DFT results

At the GGA-PBEsol level, the band of the bend of SiH bonded to Ge and two Si (mixed with the bend of SiH bonded to three Si; 2 modes per cell) beside the reacting site before the step SiH2Cl2(g) → SiH2Cl* + Cl* (at two bonded surface atoms (bare Si and bare Ge)) on (110)-oriented silicon with hydrogen surface termination outside the reaction site (1.3 nm² surface cell) (remark: not checked against measurements) shows an infrared intensity per cell for polarization perpendicular to the surface of 0.2 km/mol.

At the RPBE//rev-vdW-DF2 level, HCOOH* dissociation to HCOO* + H* on Cl/Rh(211) with 5.6 Cl atoms/nm² (supercell area of 1.07 nm²) (remark: the reactant is unbound in this method, so this means little) shows an activation barrier relative to the adsorbed reactant of 0.83 eV.